{"compound": "clean Ir(111) single-crystal surface", "system": "ordered monolayer of the phosphonic acid C10H6F17O3P (R-PO(OH)2 → RPO3H* + ½ H2, R = 1H,1H,2H,2H-perfluorodecyl), 2.62 molecules/nm², 1 per cell", "method": "BEEF-vdW on rev-vdW-DF2 geometries", "remark": "this kind of calculation missed its lab check; such changes were mostly too negative", "work function difference (coated minus uncoated) [eV]": -1.21}
{"compound": "clean Rh(111) single-crystal surface", "system": "ordered monolayer of the phosphonic acid C2H7O3P (R-PO(OH)2 → RPO3H* + ½ H2, R = ethyl), 4.6 molecules/nm², 2 per cell", "method": "BEEF-vdW on rev-vdW-DF2 geometries", "remark": "this kind of calculation missed its lab check; such changes were mostly too negative", "work function difference (coated minus uncoated) [eV]": -2.17}
{"compound": "adsorbate-free wurtzite-structure ZnO(10-10)", "system": "ordered monolayer of the amine C8H19N (R-NH2 → RNH2*, R = octyl), 4.47 molecules/nm², 3 per cell", "method": "optB88-vdW on rev-vdW-DF2 geometries", "remark": "this kind of calculation missed its lab check; such changes were mostly too negative", "WF shift vs. uncoated substrate (flat-band vacuum-level step) [eV]": -2.61}
{"compound": "uncoated rutile-phase SnO₂(110)", "system": "ordered monolayer of the amine C10H6F17N (R-NH2 → RNH2*, R = 1H,1H,2H,2H-perfluorodecyl), 3.11 molecules/nm², 2 per cell", "method": "rev-vdW-DF2", "remark": "this kind of calculation missed its lab check; sensitive to the slab's thickness; such changes were mostly too negative", "WF shift vs. uncoated substrate (flat-band vacuum-level step) [eV]": -1.38}
{"compound": "unmodified RuAl (110) surface", "system": "ordered monolayer of the alcohol C10H5F17O (R-OH → RO* + ½ H2, R = 1H,1H,2H,2H-perfluorodecyl), 2.28 molecules/nm², 2 per cell", "method": "rev-vdW-DF2", "remark": "this kind of calculation missed its lab check; r2SCAN+rVV10's magnetism here may be an artefact; such changes were mostly too negative", "work function difference (coated minus uncoated) [eV]": -0.80}
{"compound": "bare Co(0001)", "system": "ordered monolayer of the carboxylic acid C8H8O2 (R-COOH → RCOO* + ½ H2, R = benzyl), 3.17 molecules per nm², 1 per cell", "method": "rev-vdW-DF2", "remark": "this kind of calculation missed its lab check; such changes were mostly too negative", "work function difference (coated minus uncoated) [eV]": -1.19}
{"compound": "bare Pt(111)", "system": "ordered monolayer of the phosphonic acid C11H26NO3P (R-PO(OH)2 → RPO3H* + ½ H2, R = 11-aminoundecyl), 5 molecules per nm², 1 per cell", "method": "optB88-vdW on rev-vdW-DF2 geometries", "remark": "this kind of calculation missed its lab check; such changes were mostly too negative; noisy by about 0.05 eV; includes a rearrangement of the surface", "work function difference (coated minus uncoated) [eV]": -3.18}
{"compound": "clean Al(111) single-crystal surface", "system": "ordered monolayer of the sulfonic acid C12H26O3S (R-SO3H → RSO3* + ½ H2, R = dodecyl), 4.15 molecules/nm², 2 per cell", "method": "rev-vdW-DF2", "remark": "this kind of calculation missed its lab check; such changes were mostly too negative; a thicker slab binds a little more weakly", "work function difference (coated minus uncoated) [eV]": -1.08}
{"compound": "hydroxylated monoclinic ZrO₂(-111) surface carrying 4.5 bridging OH per nm²", "system": "ordered monolayer of the silanetriol C8H20O3Si (O-H* + R-Si(OH)3 → O-Si(OH)2R* + H2O, R = octyl), 2.25 molecules/nm², 1 per cell", "method": "rev-vdW-DF2", "remark": "this kind of calculation missed its lab check; such changes were mostly too negative; the silanes aren't cross-linked; protons moved, so the layer isn't quite the equation's product; includes a rearrangement of the surface", "WF shift vs. uncoated substrate (flat-band vacuum-level step) [eV]": -0.62}
{"compound": "clean Au(111) single-crystal surface", "system": "ordered monolayer of the amine C18H39N (R-NH2 → RNH2*, R = octadecyl), 3.92 molecules/nm², 2 per cell", "method": "rev-vdW-DF2", "remark": "this kind of calculation missed its lab check; such changes were mostly too negative; without the herringbone reconstruction; not every molecule is bonded to the surface", "work function difference (coated minus uncoated) [eV]": -2.08}
{"compound": "clean Ag(111) single-crystal surface", "system": "ordered monolayer of the phosphonic acid C18H39O3P (R-PO(OH)2 → RPO3* + H2, R = octadecyl), 3.47 molecules/nm², 1 per cell", "method": "r2SCAN+rVV10 on rev-vdW-DF2 geometries", "remark": "this kind of calculation missed its lab check; such changes were mostly too negative", "work function difference (coated minus uncoated) [eV]": 0.26}
{"compound": "adsorbate-free β-phase Mo₂N(001)", "system": "ordered monolayer of the amine C18H39N (R-NH2 → RNH2*, R = octadecyl), 5.54 molecules/nm², 1 per cell", "method": "BEEF-vdW on rev-vdW-DF2 geometries", "remark": "this kind of calculation missed its lab check; r2SCAN+rVV10's magnetism here may be an artefact; such changes were mostly too negative; its size may be too small, as electrons can leak through the layer", "work function difference (coated minus uncoated) [eV]": -2.20}